1. CdInSbSe (R3m), Al substituting for Cd, 1 in 7: PBEsol (remark: doubtful) ΔE_sub 0.4 eV
2. La2SiO5 (P21/c), Hf substituting for La (7-fold site), 1 in 8: SevenNet-l3i5+D3(BJ) (machine-learned potential) ΔE_sub 1.6 eV
3. LiBa2AgP2 (P-6m2, #187), Cd_Li center, site fraction 1/4: r²SCAN ΔE_sub 1.2 eV
4. B2 iron monosilicide, Bi_Si center, site fraction 1/16: r2SCAN-L (remark: doubtful: it includes the strain energy of another functional's geometry) ΔE_sub 5.9 eV
5. chalcopyrite cadmium germanium arsenide, Sr_Cd center, site fraction 1/8: PET-OMat-S (machine-learned potential) ΔE_sub -0.7 eV
6. V6Cr7 (R-3m, #166), Zr_V center (15-fold site), site fraction 1/24: PBEsol ΔE_sub 0.4 eV
7. IrCo4Cu3Al8 (Pmm2, #25), Li_Cu center (next to 8 Al, 5 Cu and 1 Ir), site fraction 1/6: PBEsol ΔE_sub 0.1 eV
8. PdNiGe (P4/nmm, #129), Mg_Pd center, site fraction 1/8: PBEsol ΔE_sub 1.2 eV
9. Pt5Se8Te2 (P-1, #2), Sb_Se center (site 1 of 4), site fraction 1/16: HSE06+D3(BJ) ΔE_sub -0.2 eV
10. Ru2Al3 (I4/mmm), Ga substituting for Ru, 1 in 18: HSE06 (remark: doubtful: it includes the strain energy of another functional's geometry) ΔE_sub 1.9 eV
11. LaZnC (C2/m, #12), Cu_Zn center, site fraction 1/8: r2SCAN+rVV10 ΔE_sub 0.4 eV
12. KNa2VO4 (I-42m, #121), Cs_Na center, site fraction 1/8: SOGGA (remark: doubtful: it includes the strain energy of another functional's geometry) ΔE_sub 0.6 eV
13. Pt5S4Se5Te (P3m1, #156), In_Pt center (site 3 of 5), site fraction 1/15: SevenNet-l3i5+D3(BJ) (machine-learned potential) ΔE_sub 0.0 eV
14. Cs3Li2Br5 (Cm, #8), I_Br center (3-fold site), site fraction 1/15: r2SCAN+D4 ΔE_sub 0.7 eV
15. Ti6ZnGa (Pm-3), Al substituting for Ga, 1 in 4: PET-MAD-S 1.6 (machine-learned potential) ΔE_sub 0.5 eV
16. alpha-iron(II) molybdate, Co_Fe center (site 1 of 2), site fraction 1/4: LDA (remark: doubtful: it includes the strain energy of another functional's geometry) ΔE_sub 0.7 eV
17. PtBiSe (P213), W substituting for Bi, 1 in 8: PET-OMAD-S (machine-learned potential) ΔE_sub 3.0 eV
18. Ag2BiO3 (Pnn2), P substituting for O (site 1 of 3), 1 in 12: OFR2 (remark: doubtful: it includes the strain energy of another functional's geometry) ΔE_sub 2.1 eV
19. YMn2Al2C (P4/mmm, #123), N_C center, site fraction 1/4: r²SCAN ΔE_sub -0.5 eV
20. AsP (P21/m, #11), Ge_As center, site fraction 1/16: r2SCAN+D3(BJ) (remark: doubtful: it includes the strain energy of another functional's geometry) ΔE_sub 0.2 eV
21. MAX-phase Ta2GaC, Si_C center, site fraction 1/8: PBEsol ΔE_sub 3.9 eV
22. Ba4As (R-3m), Sr substituting for Ba (12-fold site), 1 in 28: HSE06 ΔE_sub -0.1 eV
23. Hf4S2Se5Te (Pm, #6), As_Se center (site 4 of 5), site fraction 1/20: BEEF-vdW (remark: doubtful: it includes the strain energy of another functional's geometry) ΔE_sub 2.1 eV
24. Mg2NbRh4In (P4/mmm, #123), Al_In center, site fraction 1/4: PET-OMat-S (machine-learned potential) ΔE_sub -1.0 eV